Simulation summary

Calculations on an N atom (in FN; bonded to F, and to Ir of the surface) of reacted NF3 (split into FN (on Ir) and 2 × F (on Ir)) on clean Ir(111) (surface coverage 0.98 nm⁻²) with r2SCAN+rVV10 (remark: other products may be lower) yield an interatomic distance between bonded N and F atoms of 1.40 angstrom, a bond length between adsorbate N and surface Ir of 1.79 angstrom and a vertical distance above the highest heavy atom of the adsorbate-free surface of 2.1 angstrom.